| Crystal | Symmetry | Case | Theory | Volume [Å³ per atom] |
|---|---|---|---|---|
| orthorhombic Al2B4N3As3 | Amm2, No. 38 | - | r2SCAN+D3(BJ) | 14.5 |
| orthorhombic ordered Mg3Si0.5Ge1.5 | Imma, No. 74 | - | SevenNet-l3i5 (machine-learned potential) | 20.0 |
| In2SnS | P1 | - | DFT-PBEsol | 30.7 |
| orthorhombic Mo2InGaO8 (molybdenum indium gallium oxide) | Imm2, No. 44 | at a pressure of 5 GPa | DFT-PBEsol | 11.0 |